Calculated properties

| formula | symmetry | functional | remark | ΔE_mix vs. Fm-3m MoO2 and Fm-3m WO2 [meV per atom] |
|---|---|---|---|---|
| ordered Mo0.5W0.5O2 | P4/mmm, #123 | PBEsol+SOC | doubtful: it includes the strain energy of another functional's geometry | 49.56 |